Simulation summary

BaO3 (Aea2), (010) surface, 10.7 Å film
functional: r2SCAN+D3(BJ)
specific surface energy: 0.50 J/m2

monoclinic ReO2F3 (P2_1/c, No. 14), Cl incorporated on the O sublattice (site 2 of 2), substitution level 1/16
functional: mBEEF
net spin magnetic moment per cell: 1.007 μ_B
largest atomic spin magnetic moment: 0.782 μ_B

trigonal HfNbMo2N4 (P3m1, No. 156)
functional: PBEsol
N(E) within ~0.4 eV of E_F: 0.476 states/eV per atom

monoclinic ordered Cd0.5Hg0.5S0.25Te0.75(010) surface (Cm, No. 8), film thickness 6.7 Å
functional: r2SCAN
specific surface energy: 0.23 J/m2

triclinic SnPb2O4 (P1, No. 1)
functional: mBJ
electron band mass: 0.91 m_e

monoclinic ordered W0.875Mo0.125N (P2, No. 3), neutral W-site vacancy (site 4 of 4), relative to the pure elements, supercell of 32 atoms
functional: r2SCAN+SOC
remark: doubtful: it includes the strain energy of another functional's geometry
ΔE_f: -2.86 eV

hexagonal Ca3NiIn3Ge2 (P-62m, No. 189)
functional: PBEsol
computed E_gap: 0.00 eV

CsAgBr2, (100)-cut slab, ~10 Å thick, outermost Ag replaced by Cu
functional: PBEsol
valence band maximum below the vacuum level: 4.75 eV

monoclinic PbCd2Se3(010) surface (C2/c, No. 15), film thickness 6.2 Å
functional: PBEsol
computed E_g (direct): 0.400 eV

WC-type WN, B incorporated on the N sublattice, 12.5% B-doped
functional: rMS-RPBEl
N(E) within ~0.4 eV of E_F: 0.434 states/eV per atom

LiLaC2O6 (C2/c), Cl substituting for O (site 3 of 3), 1 in 24
functional: HSE06
a-axis lattice constant: 10.29 Å
unit cell dimension b: 8.172 Å
cell length c: 6.981 Å
average distance from the impurity site to its closest neighbour: 2.424 Å
lattice volume change on a per-atom basis: 5.132 %

rhombohedral FeZnO3 (R-3, No. 148), Cu incorporated on the Zn sublattice, substitution level 1/8
functional: r2SCAN
remark: doubtful: the cells may differ in a second way, such as a distortion that only some of them made, so their differences needn't come from the stated change
average of the 3 shortest interatomic distances from the doping site: 2.007 Å